Calculated properties

[HSE06 hybrid DFT] monoclinic hafnium(IV) oxide [#14], (In_Hf–H_i) defect complex, energetically preferred configuration in each charge state (remark: the supercell may bias an open shell's anisotropy; not checked against measurements): hydrostatic strain-induced shift in formation energy for charge state q = +1 at ΔV/V = -1.5%, with EF at the valence band maximum = 86 meV, hydrostatic strain-induced shift in formation energy for charge state q = +1 at ΔV/V = +1.5%, with EF at the valence band maximum = -100 meV, strain-induced shift in formation energy under -2% in-plane biaxial strain on (001), q = +1, EF = E_VBM = 134 meV, strain-induced shift in formation energy under +2% in-plane biaxial strain on (001), q = +1, EF = E_VBM = -194 meV, ΔEf (q = +1, EF = E_VBM) at -1% strain under uniaxial stress along [100] = 13 meV, ΔEf (q = +1, EF = E_VBM) at +1% strain under uniaxial stress along [100] = -24 meV
[rev-vdW-DF2] reaction Al(N(CH3)2)2(dmap)* → Al(N(CH3)2)2* + dmap* on Al-terminated Ni2Al3(10-11), dmap: 1-dimethylamino-2-propoxide (remark: this method missed its lab check; the barrier may be too low, as DFT didn't follow the whole path): activation energy (Ea) relative to the adsorbed reactant state = 0.58 eV, ETS relative to the gas-phase reactant = -2.47 eV